Simulation summary

* NaGa2H7 (Pc): r2SCAN meta-GGA average volume per atom 14.9 Å3/atom
* NaAgIn2S4 (P2/m): HSE06 hybrid DFT average volume per atom 20.5 Å3/atom